Calculated properties

We ran r²SCAN+D3(BJ)-ATM+SOC on the (001) surface of KICl2 (C2/c) (17.3 Å film) and found that its computed bandgap is 2.51 eV.
We ran HSE12 on a neutral Ti vacancy defect (next to 3 C and 3 N) in ordered Hf0.5Ti1.5CN (R-3m) (32-atom cell) and found that its electronic density of states near the Fermi level (within about 0.4 eV) is 0.177 states/eV per atom.
When the (10-10) surface of BaPd2Ga (P63/mmc) (7.6 Å film) is calculated with GGA-PBEsol, the surface energy per unit area is 1.16 J m-2.
We ran r²SCAN on a neutral Al antisite on the C site (site 1 of 3) in AlTi5HfC3 (R3m) (40-atom cell, from the pure elements) and found that its defect formation energy is 5.93 eV.
When the (11-20) SnHgSe surface (P3m1) (6.2 Å film) is calculated with HSE, the computed bandgap is 1.78 eV.
We ran SevenNet-l3i5 (machine-learned potential) on La6GaSb2 (P-62m) and found that its lowest zone-center optical phonon frequency (negative if imaginary) is 39.78 cm-1.
We ran SCAN+rVV10 on a neutral Y antisite on the Ca site in InAgYCa (F-43m) (32-atom cell) and found that its electronic density of states near the Fermi level (within about 0.4 eV) is 0.500 states/eV per atom.
We ran LDA on InAl2N3 (Pmn21) (remark: doubtful: it includes the strain energy of another functional's geometry) and found that its ΔEf is -1.32 eV per atom.
We ran HSE on the (0001) Pd6La2P surface (R-3m) (22.6 Å film) and found that its electronic density of states near the Fermi level (within about 0.2 eV) is 0.337 states/eV per atom.
When NiThSi (I41md) is calculated with HSE, the computed bandgap is 0.00 eV.
When the (101) Be2BaN2 surface (I4/mcm) (9.3 Å film) is calculated with GGA-PBEsol, the valence band maximum below the vacuum level is 3.27 eV.
We ran r²SCAN on Te replacing P (6-fold site) in Mo2P3 (P-6m2) (1 in 21) and found that its electronic density of states near the Fermi level (within about 0.4 eV) is 0.273 states/eV per atom.